First-principles data

compound  system  functional  remark  harmonic wavenumber [cm-1]
α-cristobalite SiO2(101) surface with 4.9 single silanol groups per nm²  band of the torsion of CH3 bonded to C (one mode per cell) at the reacting site after the step O-HfCl3* + tBuOH → O-HfCl2(OtBu)* + HCl (earlier: HfCl4 binds at O-H and loses Cl as HCl), in-plane cell area of 1.6 nm²  PBEsol  such values missed their lab check in r2SCAN+rVV10; the product may have lower forms  274